Simulation summary

We ran r2SCAN, averaged at 300 K on ZrBrCl (#12) and found that its average effective mass of holes is 1.24 m_0. We ran r2SCAN+rVV10, averaged at 300 K on FeHfTe (F-43m) and found that its average effective mass of holes is 1.10 m_0. When copper aluminum bromide (CuAlBr4) (#112) is calculated with r2SCAN+rVV10, averaged at 300 K, the average effective mass of holes is 4.96 m_0. We ran r2SCAN, averaged at 300 K on potassium niobium sulfide (KNbS2) (#194) and found that its average effective mass of holes is 0.56 m_0.